Simulation summary

Sc2Si in I4/mcm / r²SCAN / average DOS within approximately ±0.2 eV of the Fermi level 1.363 states/eV per atom
MoTaSi in P-62m / HISS / average DOS within approximately ±0.2 eV of the Fermi level 0.226 states/eV per atom
Sn4Fe2RuIrSr2 in C222, in the Sr2IrRuFe2Ge4 lattice / HSE / average DOS within approximately ±0.2 eV of the Fermi level 0.331 states/eV per atom / spin polarization ratio near the Fermi energy 20.40 % / largest single-site spin moment (m_max) 3.094 Bohr magnetons
GaZr6Sb in Pm-3 / r²SCAN / average DOS within approximately ±0.2 eV of the Fermi level 1.229 states/eV per atom